| Crystal | Symmetry | Theory | Result |
|---|---|---|---|
| Cd₂Be₂SSe₃ | Amm2, orthorhombic | HSE | theoretical smallest direct gap 2.470 eV |
| Cu₂CdGeSSe₃ | Cm, monoclinic | HSE | theoretical smallest direct gap 1.078 eV; hole mass (harmonic mean over directions) 0.293 m_e |